Q: What does HSE06 on r2SCAN+rVV10 geometries give for Y-doped layered hexagonal GaN (16.7% of cation sites, layers held flat) (on a wurtzite-phase (0001) template at -2% epitaxial strain, single quasirandom Ga40Y8N48 supercell) (remark: this method missed its lab check)?
A: The calculated energy band gap (counting any defect levels) is 2.80 eV.

Task: estimate the r2SCAN+rVV10//rev-vdW-DF2 result for CHNC* → CH* + CN* on Ni(111) (remark: the same calculation in rev-vdW-DF2 missed its lab check).
Answer: energy barrier for the surface reaction from the adsorbed initial state 0.40 eV

Q: What does HSE06 hybrid DFT give for the N-vacancy pair (N_{O}–Vac_{In}) in indium gallium zinc oxide (P2/m) (Ga and Zn ordered in rows, charge 0, spin 1, on the In site with 6 O at a mean 2.19 Å and the O site with 1 Ga and 3 In at a mean 2.15 Å, about C1 symmetry, nucleus: O with 1 N at 1.23 Å, part of the defect, 1.23 Å from the atom with the most spin)?
A: The ¹⁷O hyperfine coupling (Axx + Ayy + Azz)/3 is -35.3 MHz, the anisotropic part b of the ¹⁷O hyperfine interaction (A∥ = a_iso + 2b) is 39.7 MHz, the eQV_zz/h at the ¹⁷O nucleus is -5.53 MHz, the quadrupolar asymmetry parameter ηQ is 0.10, the local spin population from Voronoi analysis is 0.856 electrons and the s-orbital spin population in the atom's PAW sphere is 0.013 electrons.

Q: What does LAK on r2SCAN geometries give for a Zn atom (bonded to 6 O; 2.67 Å from the defect) at an O vacancy holding two H (charge +2; as one H on metal and a hydroxyl; the missing O was bonded to 3 In and 1 Ga; nearest metals Ga at 1.8 Å, In at 2.3 Å, In at 2.5 Å, In at 2.5 Å and Ga at 3.6 Å) in a-InGaZnO (In:Ga:Zn = 2:1:2) (remark: such values missed their lab check; a learned potential made the glass)?
A: The ⁶⁷Zn quadrupolar coupling constant C_Q is 16.0 MHz.

Q: What does optB88-vdW//rev-vdW-DF2 give for BC adsorbed on Ir(211) (remark: the same calculation in rev-vdW-DF2 missed its lab check)?
A: The formation energy relative to BH3(g), CH4(g) and H2(g) is -0.41 eV.

Task: estimate the HSE06 ΔSCF on r2SCAN+rVV10 geometries result for a B atom (bonded to 3 F, and to O of the surface) of intact adsorbed BF3 on clean α-Al2O3(0001) (areal coverage of 0.73 per square nanometer) (remark: not checked against measurements; partly dissociated, with a bond stretched by over 18%).
Answer: B 1s core-level shift with respect to B bound to 3 F atoms in gaseous BF3 -3.27 eV

Q: What does r2SCAN meta-GGA give for the coherent twin boundary on (111) in indium(III) antimonide (F-43m) (rotation twin, 3% compression along the plane normal, enthalpy at that constant normal stress, repeat distance 36 Å) (remark: not checked against measurements)?
A: The calculated narrowing of the energy gap Eg is 0.035 eV, the VBM shift relative to the perfect crystal is 0.034 eV and the ΔEc relative to the perfect crystal (positive = higher in energy) is -0.001 eV.

Task: estimate the r2SCAN + a Boltzmann size-effect model result for TiNi2Cu (Pmmn) (orientation-averaged, single crystal, totally diffuse boundaries (p = 0), setting with a < b) (remark: not checked against measurements; its bulk resistivity comes from a calculation that missed its lab check).
Answer: line resistivity at 295 K (5 nm CD, aspect ratio 1) 45.9 μΩ·cm, line resistivity at 295 K (10 nm CD, aspect ratio 1) 31.2 μΩ·cm, line resistivity at 295 K (20 nm CD, aspect ratio 1) 23.8 μΩ·cm and line resistivity at 295 K (50 nm CD, aspect ratio 1) 19.5 μΩ·cm

Q: What does transition-state theory on r2SCAN+rVV10 give for the reaction SiH3(NiPr2) → SiH3* + NiPr2* (SiH3(NiPr2) = (diisopropylamino)silane) on bare tungsten(110) (1.13 nm² surface unit cell, gas-phase pressure of 10 Pa) (remark: this method missed its lab check on sticking probabilities; with estimated vibrations)?
A: The log10(ν / s⁻¹) of the reaction out of the adsorbed state at 250 °C is 13.3 and the log10[k(250 °C)/s⁻¹] for the adsorbed precursor state reacting is 7.5.

Q: What does HSE06 hybrid DFT give for a Si dangling bond (backed by three N) with P in place of the Si near the interface of Si3N4 on the polar faces of GaN (1.0 Å into the amorphous Si3N4 from interface 2, the N face, (000-1), of GaN against Si3N4) (remark: one site in one model)?
A: The total spin moment in charge state 0 is 0.00 μ_B, the P–N bond length, the shortest bond of the P atom, in charge state 0 is 1.743 Å and the IAO atomic charge of P for the defect in charge state 0 is 0.99 e.

Q: What does r2SCAN-D4/SMD//B3LYP-D4 with no outer waters and a literature proton hydration energy give for the aqueous equilibrium [Pd(C3H4N2)(H2O)3]²⁺ ⇌ [Pd(C3H4N2)(OH)(H2O)2]⁺ + H⁺ (ligand, in any protonation state: imidazole) (remark: the same calculation in ωB97M-V/SMD missed its lab check; the method's mean absolute error on like measurements is 4.0 log units)?
A: The pKa (25 °C) is -1.3.

Task: estimate the LAK with a full core hole on r2SCAN geometries result for an O atom (neighbours Ga at 1.91 Å (which has 4 O), Zn at 2.01 Å (4 O), Zn at 2.02 Å (4 O), In at 2.47 Å (6 O)) in a-InGaZnO (In:Ga:Zn = 3:1:1) (quenched, defect-free, sample ID 1, 1 eV broadening applied, energy calibrant: measured ZnO peak) (remark: such values missed their lab check; a learned potential made the glass).
Answer: photon energy at which the O K-edge absorption cross section first reaches 0.25 Mb 532.05 eV, E_centroid (O K-edge XAS, 528–548 eV) 538.26 eV, O K-edge XAS peak position (1st of 3 peaks) 534.3 eV, photon energy of O K-edge absorption peak 2 of 3 536.0 eV and oxygen K-edge NEXAFS peak position (3rd peak out of 3) 540.5 eV

Q: What does RPBE on rescaled rev-vdW-DF2 geometries give for Ta substituting for one Rh atom 4.5 Å beneath the stepped Rh(211) surface (remark: the same calculation in rev-vdW-DF2 missed its lab check on pure metals)?
A: The Ta_Rh defect formation energy with chemical potentials from solid Ta and solid Rh is -1.87 eV.

Q: What does HSE06 on r2SCAN geometries give for an O atom (bonded to 1 In and 3 Zn; 3.91 Å from the defect) at an O vacancy (charge 0; the missing O was bonded to 1 In, 1 Ga and 2 Zn; nearest metals In at 1.5 Å, Ga at 1.8 Å, Zn at 1.8 Å, Zn at 2.8 Å and Ga at 3.7 Å) in a-InGaZnO (In:Ga:Zn = 2:1:1) (remark: such values missed their lab check; a learned potential made the glass; the sign means little, as η is near 1)?
A: The ¹⁷O quadrupole coupling C_Q (eQV_zz/h) is -1.89 MHz.

Task: estimate the transition-state theory on r2SCAN+rVV10 result for the reaction Si3H8(g) → SiH(SiH3)2* + H* (dissociative adsorption; SiH(SiH3)2 goes to the Ge atom and H to the Si atom) at the two atoms of one dimer (bare Si and bare Ge) on clean Si(001)-2x1 (cell cross-section 2.36 nm² parallel to the surface) (remark: this method missed its lab check on barriers).
Answer: lg(k/s⁻¹), adsorbed state → TS, at 800 °C 10.5 and lg(k/s⁻¹), adsorbed state → TS, at 1000 °C 10.7

Q: What does HSE06 hybrid DFT give for a-Al2O3 sandwiched between two Mo(110) electrodes (IF1) (remark: one small model of the interface; this method failed its lab check)?
A: The oxide conduction band minimum relative to the Fermi level is 1.88 eV.

Task: estimate the HSE06 on r2SCAN geometries result for an O atom (bonded to 1 In, 1 Ga and 2 Zn; 2.70 Å from the defect) at interstitial H (charge -1; as H on metal; nearest metals In at 1.8 Å, In at 2.2 Å, Zn at 2.4 Å, In at 2.5 Å and In at 3.1 Å) in a-InGaZnO (In:Ga:Zn = 4:2:3) (remark: such values missed their lab check; a learned potential made the glass; usually not the lowest form at this charge).
Answer: ¹⁷O quadrupole coupling C_Q (eQV_zz/h) -2.24 MHz

Q: What does HSE06 hybrid DFT give for a Fe substitutional on Ga in monoclinic gallia (Ga site type: 6 × O at mean 2.00 Å, spin polarization 5 μB at q = 0 and 4 μB at q = -1) (remark: this level is far from its measurements)?
A: The total mass-weighted distortion ΔQ (0/-1) is 1.42 amu^½ Å and the largest atomic displacement between the 0 and -1 charge states is 0.14 Å.

Q: What does r2SCAN molecular dynamics give for one impact of a neutral 75 eV Ar atom on clean monoclinic HfO2(-111) surface (incident along the normal, aimed at a point 0.1 Å from the highest Hf atom, on a line that passes 1.69 Å from O at the top and 0.10 Å from Hf 0.9 Å below the top, slab at 0 K, at the moment of the greatest force on the projectile) (remark: the pseudopotentials make the closest collision's repulsion too high; one trajectory, not a mean)?
A: The force experienced by the projectile is 224.3 eV/Å, the projectile–nearest Hf distance is 1.26 Å, the depth of the projectile relative to the highest host atom (positive below, negative above) is -0.30 Å and the E_kin of the projectile is 2.62 eV.

Task: estimate the rev-vdW-DF2 result for PF* + * → F* + P* on Ni/Si-terminated NiSi(111), with * a surface site (remark: not checked against measurements).
Answer: ΔE_rxn (species adsorbed separately) -1.71 eV

Task: estimate the r2SCAN with a full core hole result for an O atom (neighbours Ga at 1.82 Å (which has 4 O), In at 2.08 Å (5 O), In at 2.18 Å (6 O)) in a-InGaZnO (In:Ga:Zn = 5:1:3) (quenched, defect-free, sample ID 3, 1 eV broadening applied, energy calibrant: measured ZnO peak) (remark: not checked against measurements; a learned potential made the glass).
Answer: oxygen K-edge photoabsorption cross section at peak 1 of 4 0.94 Mb, X-ray absorption cross-section σ at the 2nd of 4 O K-edge peaks 0.67 Mb, maximum cross-section of the 3rd of 4 peaks in the O K-edge absorption spectrum 0.59 Mb and photoabsorption cross-section σ at O K-edge peak 4 of 4 0.47 Mb

Task: estimate the r2SCAN meta-GGA result for a Ga dangling bond (backed by three N) with added Cl near the interface of Al2SiO5 on GaN(0001) (0.8 Å deep in GaN, interface 1, Ga-face (0001) GaN/Al2SiO5) (remark: one site in one model; shallow levels aren't counted; a lower structure may be missing; the passivant also bonds to other atoms).
Answer: q (E_VBM ≤ EF ≤ E_CBM, GaN) 0.00 e

Task: estimate the DD-r2SCAN result for a Rh substitutional on Zr in monoclinic zirconium oxide (P21/c) (μ_tot(q = -2) = 1 μB, μ_tot(q = -3) = 0 μB) (remark: one charge is never the lowest (negative U); such barriers missed their lab check, and real ones can be far lower).
Answer: classical barrier for electron capture at charge state -2 (configuration-coordinate diagram) 0.11 eV and ΔEb for e⁻ capture (Marcus), initial charge state -2 0.09 eV

Q: What does ωB97X-D3(BJ) give for gaseous HfCl(OMe) (name: chloro(methoxo)hafnium)?
A: The zero point energy (ZPE) is 1.162 eV, the lowest harmonic frequency is 21 1/cm and the max. harmonic vib. freq. is 3131 1/cm.

Q: What does r2SCAN ΔSCF give for a Sb substitutional on Hf in hafnium zirconate (Pc) (polar orthorhombic phase, Hf and Zr in alternate (001) planes, charge -1, atom: Sb with 7 O at 2.07 to 2.63 Å, part of the defect) (remark: such values missed their lab check, which had only other elements)?
A: The Sb 3d core-level binding energy shift relative to substitutional Sb on the Hf site in charge state +1 is -1.82 eV, the initial-state contribution to the Sb 3d core-level shift relative to substitutional Sb on the Hf site in charge state +1 is -1.94 eV and the final-state contribution to the Sb 3d core-level shift relative to Sb on the Hf site in charge state +1 is 0.12 eV.

Q: What does RPBE ΔSCF on r2SCAN+rVV10 geometries give for an S atom (in SH; bonded to H, and to Si and Ti of the surface) of reacted H2S (split into SH (on Si and Ti) and H (on Si and Ti)) on bare C54-TiSi2(001) (coverage 0.64 per nm²) (remark: not checked against measurements; the thin slab distorts; the surface is metastable, as it has a lower form; other products may be lower)?
A: The ΔBE(S 2p3/2) vs. S bonded to 2 H in gas-phase H2S, after adding the work function Φ of the adsorbate-free surface is -4.03 eV.

Q: What does HSE06 on r2SCAN geometries give for Al-substituted 4H-SiC (P63mc, 6.25% of C atoms replaced, dopant density 3.0×10²¹ cm⁻³) (uncharged dopants in a regular array, each on a hexagonal site next to 4 silicon atoms, r2SCAN lattice as before doping, 3m symmetry at the dopant, SOC ignored) (remark: not checked against measurements; another form is close in energy, and other methods may prefer it; the conduction band edge is ill-defined)?
A: The doping-induced shift of the lowest sublevel of the split Ec (minority spin, ↓) is -0.410 eV, the spectral weight w of the lowest-lying sublevel of the minority-spin conduction-band edge is 12 %, the ΔE_CBM (doped − undoped, 2nd-lowest sublevel, minority spin) is -0.012 eV, the spectral weight of the second-lowest minority-spin level derived from the conduction-band edge is 48 %, the shift on doping of the third-lowest level into which the conduction band edge splits (minority spin) is 0.029 eV and the spectral weight of the third-lowest level into which the conduction band edge splits (minority spin) is 12 %.

Task: estimate the r2SCAN-D4//ωB97X-D3(BJ) result for the polar dissociation of an isolated RhF2(OH) molecule to RhF(OH)⁺ and F⁻ by electron impact (remark: not checked against measurements).
Answer: thermochemical threshold at 0 K 9.89 eV

Task: estimate the ωB97M-V//ωB97X-D3(BJ) result for gaseous SiHFI⁺ (cation of: fluoroiodosilyl radical).
Answer: lowest-energy spin multiplicity 1

Task: estimate the optB88-vdW//rev-vdW-DF2 result for the reaction MoBr* + H* → Mo* + HBr* on Mo/N-terminated β-Mo2N(001) (remark: this method puts whole depositions too far uphill).
Answer: ΔE_rxn (species adsorbed separately) 2.36 eV

Q: What does HSE06 hybrid DFT give for an O self-interstitial in C-type yttrium(III) oxide (charge -1, spin 1/2, about C1 symmetry, nucleus: O with 4 Y at 2.23 to 2.30 Å, 2.71 Å from the atom with the most spin) (remark: this charge is never the stable one)?
A: The oxygen-17 hyperfine interaction tensor eigenvalue closest to zero is -1.87 MHz, the intermediate-magnitude principal value of the ¹⁷O hyperfine tensor is -1.94 MHz, the ¹⁷O principal hyperfine coupling constant (largest in magnitude) is -24.9 MHz and the core-polarization contribution to the ¹⁷O isotropic hyperfine coupling constant is 6.35 MHz.

Task: estimate the optB88-vdW//rev-vdW-DF2 result for Ru(acac)2* → Ru(CH3C(O)CHC(CH2)O)(acac)* + H* on Ru(10-15) (acac: acetylacetonate) (remark: the same calculation in rev-vdW-DF2 missed its lab check).
Answer: energy barrier for the surface reaction from the adsorbed initial state 0.46 eV